Computed values

## Sm2ZnAl intermetallic (P4/mmm)
PBEsol results
remark: without LO-TO splitting
ω_max(Γ): 210 cm^-1

## calcium iridium manganese silicide (CaIrMnSi2) (I-4m2)
PBEsol results
N(E) within ~0.2 eV of EF: 0.482 states/eV per atom
spin polarisation in the vicinity of the Fermi level: -34.46 %
Hill shear modulus: 75.18 GPa
polycrystalline Young's modulus (Hill): 189.8 GPa
C11: 223.0 GPa
C12: 87.75 GPa

## ScVO4 (C2/m)
r2SCAN+D3(BJ) results
remark: doubtful
electron effective mass: 1.69 m₀

## BaAuO2 (C2/m)
mBEEF results
volume: 23.7 A^3/atom

## Ba3Sr2CaSi2Cl4 (C2)
PET-OMat-S (machine-learned potential) results
bulk modulus B: 21 GPa

## PtSi4C4Sn (P3m1), +1.5% biaxial strain in the (11-20) plane
MS2 results
N(E) within ~0.2 eV of EF: 0.153 states/eV per atom

## lithium niobate-type ZnGeO3
r2SCAN+D3(BJ)-ATM results
static relative permittivity: 17.7

## NaRa2O6I (Fm-3m)
TM results
formation energy per atom: -1.99 eV atom⁻¹

## Ag2HgSnS2Se2 (Fmm2), +2.4% (001) biaxial strain
rVV10 results
volume: 27.8 A^3/atom

## IrRhCdAl intermetallic (F-43m)
LDA+SOC results
N(E) within ~0.2 eV of EF: 0.317 states/eV per atom
average electron speed at the Fermi level: 7.129 10⁵ m/s
Hill shear modulus: 76.92 GPa
polycrystalline Young's modulus (Hill): 206.5 GPa
C11: 296.1 GPa
C12: 179.2 GPa

## TiPdRhGa intermetallic (I-4m2)
PBEsol results
calculated bandgap: 0.00 eV

## barium strontium oxide (BaSr3O4) (Pm-3m), +2% (001) biaxial strain, out-of-plane dimension fixed
HISS results
calculated direct gap Eg,dir: 4.538 eV
ΔE vs. the undeformed cell: 9.385 meV/atom
avg. in-plane stress (+ = tension): 3.924 GPa